First-principles data

Crystal & Functional & Result \\
\hline
Fm-3m SrCl2(111) on P63/mmc MoSe2(0001) & r2SCAN+rVV10 with HSE06 band edges & valence-band edge of SrCl₂ above that of MoSe₂ -2.57 eV; conduction-band edge of SrCl₂ above that of MoSe₂ 2.68 eV \\
P42/mnm TiO2(110) on P63/mmc BN(0001) & r2SCAN+rVV10 with HSE06 band edges & valence-band edge of TiO₂ above that of BN -1.45 eV; conduction-band edge of TiO₂ above that of BN -3.59 eV \\